DFT results

Compound, Symmetry, System, Functional, Result
ScAu2In, #63, -, r²SCAN, ρ_calc 11.49 g/cm^3; decomposition energy (negative if stable) 30 meV atom⁻¹; E_coh 3.99 eV atom⁻¹; DOS at E_F 0.46 per eV per atom
Sr2Ir6TlGe2Si2As2, #139, -, r²SCAN, area-averaged γ of the equilibrium crystal shape (ECS) 0.42 J/m^2; proportion of the equilibrium particle surface occupied by the dominant facet type 77 %; flatness of the minimum-surface-energy crystal shape 6.74; elongation of the Wulff shape 1; Wulff crystal sphericity 0.54; E_form (5 nm NP) -0.516 eV atom⁻¹
Zr6TlAl6C9Sb2, #164, -, r²SCAN, heat of formation -0.60 eV atom⁻¹
In3AsSe2, #156, -, r²SCAN+rVV10, heat of formation -0.53 eV atom⁻¹
Mg2FeIr2, #139, -, r²SCAN, incompressibility 106 GPa
SiTeSe, #9, -, r²SCAN+rVV10, heat of formation -0.27 eV atom⁻¹
NbReO6, #146, -, r²SCAN, net magnetic moment μ 0.00 μ_B/atom
NaCuCdGeS4, I-4, -, HSE06+D3, "computed smallest direct band-gap energy E_g,dir 2.22 eV; bandgap calculated with spin–orbit coupling (SOC) 2.21 eV; ρ_calc 3.88 g/cm^3; decomposition energy (negative if stable) 50 meV atom⁻¹"
Y17Fe6SbO36, #1, -, r²SCANh, V/N 13.3 Å³ per atom
MgTiGaB3, #164, -, r²SCAN, heat of formation -0.59 eV atom⁻¹
Cu2SiS3, Cmc21, elements: metals, r²SCAN, energy cost of the most favourable interchange of two atoms of different species 1.16 eV
AuRh15(BO3)16, #2, -, B3LYP, V/N 9.3 Å³ per atom
Mg4Zn4P12ON24, #160, -, r²SCAN+rVV10, self-trapped hole (STH) level above E_v 2.25 eV; self-trapping energy of the hole polaron 1.07 eV
Zn2SnGeN4, #31, (010) surface, the study of adsorption in HSE06 (starting from r²SCAN+rVV10's structures), E_ad of O using HSE06 2.68 eV; E_ad of S using HSE06 0.36 eV; difference in adsorption energies (O minus S) at the HSE06 level 2.32 eV
CsTh2Te3, #164, -, r²SCAN, heat of formation -1.38 eV atom⁻¹
Li2MgSiTe3Se, #7, start: r²SCAN, GW (G₀W₀@r²SCAN), computed band gap 3.48 eV
Li2NiO3, Fddd, element: O, r²SCAN+U, surface oxygen vacancy formation energy 0.45 eV
Y5Ru3, #123, -, r²SCAN, incompressibility 66 GPa
half-Heusler MgPdSb, #216, -, r²SCAN, computed band gap 0.00 eV
GaRhO3, #12, -, HSE, computed band gap 3.04 eV
Ge3Te2Se, #164, -, r²SCAN+rVV10, V/N 24.6 Å³ per atom
Ho3Cu3AlSi2, #189, -, r²SCAN, average energy of a set of vacancies 1.72 eV
MgIn2N2, P63/mmc, -, HSE, "computed smallest direct band-gap energy E_g,dir 1.15 eV"
BaSrAlTaO6, #216, -, r²SCAN, shear elastic modulus 113 GPa; Young's modulus (Y) 281 GPa